Calculated properties

1. hexagonal La₃CrAlS₇ in P6₃: DFT-HSE06 (remark: doubtful) calculated widest gap near the Fermi level 1.812 eV
2. trigonal Rb₂LiAlH₆ in P3̄m1, neutral Li-site vacancy, periodic cell with 60 atoms: DD-r2SCANH calculated widest gap near the Fermi level 3.410 eV, net spin moment of the cell 1 μB, largest spin moment on one atom 0.052 μB
3. spinel ZnGa₂O₄, Ti-for-Zn substitution, 1 out of 4: DFT-HSE06 (remark: doubtful: the moment doesn't fit the electron count, so bands are partly filled on this k-mesh) calculated widest gap near the Fermi level 3.968 eV, calculated gap between filled and empty levels 0.000 eV, net spin moment of the cell 1.75 μB, largest spin moment on one atom 1.495 μB
4. Ba2MgO3 in C2/c, S substituting for O (site 1 of 4), 1 in 12: DFT-HSE06 calculated widest gap near the Fermi level 4.742 eV, calculated gap between filled and empty levels 4.742 eV
5. orthorhombic KMgAgSe₂ in Cmme, neutral Ag-on-Mg antisite, periodic cell with 30 atoms: N12 calculated widest gap near the Fermi level 1.742 eV, calculated gap between filled and empty levels 0.000 eV
6. zinc-blende InP: DFT-r2SCAN calculated widest gap near the Fermi level 1.028 eV, calculated gap between filled and empty levels 1.028 eV; vs experiment: band gap 1.35 eV (sphalerite, at Γ)
7. chalcopyrite CuGaS₂, Ru-for-Cu substitution, 1 out of 10: DFT-HSE06 calculated widest gap near the Fermi level 1.728 eV, calculated gap between filled and empty levels 1.728 eV, net spin moment of the cell 3 μB, largest spin moment on one atom 2.029 μB; vs experiment: undoped CuGaS2 (chalcopyrite, I-42d): band gap 2.4 eV (direct)
8. orthorhombic Cs₂Mn₃Te₄ in Ibam, Bi-for-Te substitution, 1 out of 16: PBE0 (remark: not the ground state; doubtful) calculated widest gap near the Fermi level 1.560 eV
9. wurtzstannite Cu₂ZnSiSe₄, Cd-for-Zn substitution, Cd doping level: 12.5%: DFT-HSE06 calculated widest gap near the Fermi level 1.668 eV, calculated gap between filled and empty levels 1.668 eV; vs experiment: undoped Cu2ZnSiSe4 (wurtz-stannite, Pmn21): band gap 2.2 eV (indirect, E parallel to c, extrapolated to 0 K)
10. trigonal ScInAlN₃ in P3m1: HSEsol calculated widest gap near the Fermi level 1.971 eV, calculated gap between filled and empty levels 1.971 eV
11. monoclinic Na₄MgSi₂Se₆ in C2, neutral Mg-on-Na antisite (site 3 of 4), periodic cell with 26 atoms: DFT-HSE06 calculated widest gap near the Fermi level 2.950 eV, calculated gap between filled and empty levels 0.331 eV, net spin moment of the cell 1 μB, largest spin moment on one atom 0.115 μB; vs experiment: undoped Na4MgSi2Se6 (monoclinic, C2): band gap 2.85 eV
12. monoclinic Cu₂HgSnSSe₃ in Cm: DFT-HSE06 calculated widest gap near the Fermi level 0.413 eV, calculated gap between filled and empty levels 0.413 eV